Computed values

Crystal & Symmetry & observed & Method & Calculated band-gap energy [eV] \\
\hline
NaMg3SiAs & #129 & - & hybrid DFT (HSE06) & 1.1 \\
TiOCl2 & #71 & - & hybrid DFT (HSE06) & 3.0 \\
zavaritskite (BiOF) & - & band gap = 3.4 eV & hybrid DFT (HSE06) & 4.5 \\
LiPb2InS4 & C2/m & - & r2SCAN+rVV10 & 1.0 \\
Rb2C2 & #189 & - & hybrid DFT (HSE06) & 4.7 \\
K2OsO2Cl4 & #139 & - & hybrid DFT (HSE06) & 3.2 \\
AlReO4 & #12 & - & hybrid DFT (HSE06) & 0.4 \\
LiGe2P3 & #44 & - & HSE06+D3 & 1.0 \\